Computed values

Task: estimate the r²SCAN result for Mg6AuGa5 in Cmmm.
Answer: colour CIELAB (L*) 94, colour CIELAB (a*) -2, colour CIELAB (b*) 21 and colour CIELAB (C*) 21

Task: estimate the r²SCAN result for YCo6Ge6 in Immm.
Answer: mean Bader charge (Y) 1.65 e, mean Bader charge (Co) -0.14 e and mean Bader charge (Ge) -0.13 e

Task: estimate the r2SCAN+U result for BiCu3Ni4O12 in Im-3.
Answer: formation energy -0.87 eV per atom

Task: estimate the r²SCAN result for Zr3Pd2Cu in P4/mmm.
Answer: interband ε2 (0.5 eV) 126, interband ε2 (0.75 eV) 62, interband ε2 (1 eV) 35, interband ε2 (1.25 eV) 24, interband ε2 (1.5 eV) 19 and interband ε2 (2 eV) 10

Task: estimate the HSE result for CeIrH3 in Cmcm.
Answer: calculated band gap 0.00 eV

Task: estimate the r2SCAN+rVV10 result for TiP2S6 in Fdd2.
Answer: mean Bader basin volume (Ti) 9.0 Å³, mean Bader basin volume (P) 10.7 Å³ and mean Bader basin volume (S) 31.8 Å³

Q: What does r²SCAN give for SrCu2Si2 in I4/mmm?
A: The plasma frequency is 5.86 eV, the rms Fermi velocity is 8.60 ×10⁵ m/s, the resistivity times mean free path is 12.5 ×10⁻¹⁶ Ω m², the lowest plasma frequency is 5.45 eV, the highest plasma frequency is 6.62 eV and the resistivity times mean free path along best axis is 10.3 ×10⁻¹⁶ Ω m².

Task: estimate the r2SCAN+rVV10 result for Y5Co2Te2 in Cmcm.
Answer: electrons per atom (filled shells, Te 5p) 4.5 and band centre from the Fermi level (filled shells, Te 5p) -4.18 eV

Task: estimate the r²SCAN result for Mg5Ir in C2/m.
Answer: nearest neighbours (Mg–Ir) 2.66 Å and nearest neighbours (Mg–Mg) 2.93 Å

Task: estimate the r²SCAN result for CsLiFeS2 in Cmme.
Answer: magnetic moment 0.00 μB per atom

Task: estimate the HSE result for Eu(H2PO4)2 in P1.
Answer: calculated band gap 3.10 eV

Task: estimate the r²SCAN result for YMg3Ga2 in Immm.
Answer: elastic constant (C11) 120 GPa, elastic constant (C12) 31.0 GPa, elastic constant (C13) 25.5 GPa, elastic constant (C22) 86.4 GPa, elastic constant (C23) 30.4 GPa and elastic constant (C33) 111 GPa

Task: estimate the HSE result for CuZnP2O7 in P-1.
Answer: calculated band gap 4.16 eV

Q: What does r2SCAN+U give for Fe4O3F5 in Cmcm?
A: The effective density of valence states at 300 K is 7.4e+20 per cm³, the distance to the next valence band of its spin is 0.00 eV and the distance to the valence top of the other spin is 1.04 eV.

Task: estimate the r²SCAN result for ordered BaAu2In0.5Al1.5 in P-4m2.
Answer: states at Fermi level with spin-orbit coupling 0.54 per eV per atom

Q: What does r2SCAN+rVV10 give for NaCu2RuCl8 in P-1?
A: The magnetic moment is 0.00 μB per atom.

Q: What does r²SCAN give for LiAm5Se8 in I-4?
A: The magnetisation is 1.02 T and the spin polarisation at Fermi level is 100 %.

Q: What does r²SCAN give for YNi2GeP in I4mm (remark: metallic, and in good metals electrons carry most of the heat)?
A: The electronic thermal conductivity by Wiedemann Franz at 300 K is 44 W/(m K), the bulk over shear modulus is 1.90, the longitudinal sound speed is 5.90 km/s, the transverse sound speed is 3.28 km/s, the mean sound speed is 3.65 km/s, the Debye temperature is 442 K and the minimum lattice thermal conductivity is 1.1 W/(m K).

Task: estimate the r2SCAN+rVV10 result for Tl3DyY2Se6 in C2/m.
Answer: formation energy -1.61 eV per atom

Task: estimate the HSE result for Sr2FeAs2O6 in C2/m.
Answer: calculated least direct gap 3.29 eV

Q: What does r²SCAN give for TaVW2 in F-43m?
A: The nearest neighbours (Ta–V) is 2.73 Å, the nearest neighbours (Ta–W) is 2.73 Å and the nearest neighbours (V–W) is 2.73 Å.

Q: What does r²SCAN give for Y2Cu3InGa4 in P-4m2?
A: The volume is 17.9 Å³ per atom.

Q: What does r²SCAN give for Y6Rh5Cu in Cmmm?
A: The width of hyperbolic range is 0.00 eV and the mean interband ε2 from 800 to 2500 nm is 35.

Task: estimate the r²SCAN result for Li4GdOsO6 in C2.
Answer: distance to the next valence band of its spin 0.00 eV

Task: estimate the r²SCAN result for NbNiAs2 in Pnma.
Answer: unscreened plasma energy of free electrons 2.70 eV, least unscreened plasma energy over polarisations 2.34 eV, lowest plasmon 20.98 eV, sunlight absorbed by an opaque piece 47 %, daylight through a 10 nm film 26 % and width of hyperbolic range 0.00 eV

Q: What does r²SCAN give for Sc6RhAu5 in Cmmm?
A: The absorption of a small sphere in water (400 to 700 nm) is 26 μm²/μm³ and the absorption of a small sphere in water (700 to 1350 nm) is 8.0 μm²/μm³.

Q: What does r2SCAN+U give for V5W3O20 in P1?
A: The shear modulus is 52.4 GPa, the Young's modulus is 137 GPa, the Poisson ratio is 0.31, the density is 5.27 g/cm³, the hydrostatic bulk modulus is 113 GPa and the universal anisotropy index is 0.72.
Experimentally, V5W3O20 (monoclinic, R-Nb2O5 type, C2/m) has a density of 5.18 g/cm³ (directly measured density).

Task: estimate the r²SCAN result for V12AlSn3 in Pmmm.
Answer: states at the Fermi level per eV per atom of its element (V 3d) 0.72, states at the Fermi level per eV per atom of its element (Al 3p) 0.24, states at the Fermi level per eV per atom of its element (Sn 5s) 0.015 and states at the Fermi level per eV per atom of its element (Sn 5p) 0.14

Task: estimate the r²SCAN result for Pt9InGa2 in P4/mmm.
Answer: absorption of a small sphere in water (400 to 700 nm) 10 μm²/μm³ and absorption of a small sphere in water (700 to 1350 nm) 3.4 μm²/μm³

Task: estimate the r2SCAN+rVV10 result for KNaPaCl6 in P-31c.
Answer: magnetisation 0.042 T

Q: What does r2SCAN+rVV10 give for Rb2PdCl4 in P4/mmm?
A: The electron density of states mass is 1.9 m_e, the effective density of conduction states at 300 K is 6.7e+19 per cm³, the distance to the next conduction band is 3.79 eV, the hole mass is 6.1 m_e, the hole density of states mass is 14 m_e and the effective density of valence states at 300 K is 1.4e+21 per cm³.

Task: estimate the r2SCAN+rVV10 result for Sr2SnSe4 in P2_1/m.
Answer: volume 29.8 Å³ per atom